Simulation summary

According to TM, monoclinic CdHg3Pb2Si2P8 (C2) has a calculated VBM–CBM gap of 0.00 eV. According to rev-vdW-DF2, triclinic FeGe2F6 (P-1) (under biaxial strain of -3% in the (001) plane, other dimensions fixed) has a net magnetic moment μ of 0.44 μB per atom. At the rVV10 level, orthorhombic SnBrI (Pnma) (keeping the SnClI lattice) (remark: doubtful) shows a conduction-band effective mass of 0.30 m_0. According to DFT (r2SCAN), trigonal CaPb2S3 (P-3m1) (keeping the CaSn2S3 lattice) has a compression modulus of 72 GPa. At the TM level, orthorhombic Ti2PtAl3 (Cmmm) (sheared by +4.5% between the [100] and [010] axes) shows a mean density of states in a window of roughly ±0.2 eV centred on EF of 0.674 states/eV per atom. At the DFT (r2SCAN) level, rhombohedral Ti3NbC2N2 (R-3m) (under 3 GPa pressure) shows a change in cell volume of -1.019 %. According to hybrid DFT (HSE06), tetragonal MnCo2Mg3 (P4/mmm) has an enthalpy of formation of 0.13 eV per atom. According to SCAN0, triclinic C12H11Cl3CoN6 (P-1) (under 3 GPa pressure) has a net magnetic moment μ of 0.09 μB per atom.